DFT results

Al on Zn's site with added H near the interface of amorphous Al2O3 on ZnO(11-20), z = 2.3 Å into ZnO, with z = 0 at interface 1
functional: HISS
remark: one site in one model; shallow levels aren't counted
stable charge across the gap of ZnO: 2 e